{"formula": "LiScTe2", "sg": "P-3m1", "case": "(0001) surface", "xc": "r²SCAN", "surface energy σ [J/m2]": 0.36}
{"formula": "Li2CaMo6Se8(100) surface", "sg": "P1, #1", "xc": "r²SCAN", "remark": "perhaps lowered by a distortion", "surface energy σ [J/m2]": 0.56}
{"formula": "CaSc4O6(001) surface", "sg": "Cmcm, #63", "xc": "r²SCAN", "surface energy σ [J/m2]": 1.21}
{"formula": "Ba2AgScO4(101) surface", "sg": "P4/mmm, #123", "xc": "r²SCAN", "surface energy σ [J/m2]": 0.85}
{"formula": "Zn2VF6(100) surface", "sg": "P4_2/mnm, #136", "xc": "r2SCAN+U", "surface energy σ [J/m2]": 0.73}
{"formula": "Li4Mg3Zn9In4S20(-221) surface", "sg": "P1, #1", "xc": "r2SCAN+rVV10", "surface energy σ [J/m2]": 0.73}
{"formula": "Cs8(SH)4(SeH)3F(120) surface", "sg": "Pm, #6", "xc": "r2SCAN+rVV10", "surface energy σ [J/m2]": 0.25}
{"formula": "ZnGa2SnN4(210) surface", "sg": "Pmn2_1, #31", "xc": "r2SCAN+rVV10", "surface energy σ [J/m2]": 1.90}
{"formula": "LiAlN(0001) surface", "sg": "P-3m1, #164", "xc": "r²SCAN", "surface energy σ [J/m2]": 0.30}
{"formula": "Ta2FeOsAl2", "sg": "P21/m", "case": "(110) surface", "xc": "r²SCAN", "surface energy σ [J/m2]": 2.68}
{"formula": "AcCuSb2(111) surface", "sg": "P4/nmm, #129", "xc": "r2SCAN+rVV10", "remark": "perhaps lowered by a distortion", "surface energy σ [J/m2]": 0.90}
{"formula": "Cu11Au7Si2(010) surface", "sg": "P1, #1", "xc": "r²SCAN", "surface energy σ [J/m2]": 1.23}
{"formula": "Ag2HgSI2(310) surface", "sg": "Cmc2_1, #36", "xc": "r2SCAN+rVV10", "surface energy σ [J/m2]": 0.22}
{"formula": "InGaTe3(010) surface", "sg": "Cc, #9", "xc": "r2SCAN+rVV10", "surface energy σ [J/m2]": 0.40}
{"formula": "ThNiCu2(01-12) surface", "sg": "R-3m, #166", "case": "no spin", "xc": "r²SCAN", "surface energy σ [J/m2]": 1.42}
{"formula": "Nb2CoOsSn2(114) surface", "sg": "I-42d, #122", "xc": "r²SCAN", "surface energy σ [J/m2]": 2.02}